Simulation summary

Crystal	Space group	Theory	Result	measured
anatase titania	I41/amd	r2SCANh	calculated band gap 3.40 eV	band gap 3.2 eV (anatase, bulk)
calcium diazide (Ca(N3)2)	Fddd	HSE06, on the structure from r2SCANh, of the electrons alone, at long wavelengths	n (HSE06) 1.713; HSE06 birefringence 0.377	-